First-principles data

We ran r2SCAN on monoclinic Fe2GeNi6 (#12) and found that its average Bader volume per Fe atom is 10.2 Å3, its average Bader volume per Ni atom is 11.1 Å3 and its average Bader volume per Ge atom is 13.2 Å3.

When TlMgPuO6 (P42nm) is calculated with r2SCAN, the cell volume per atom is 13.0 Å^3/atom.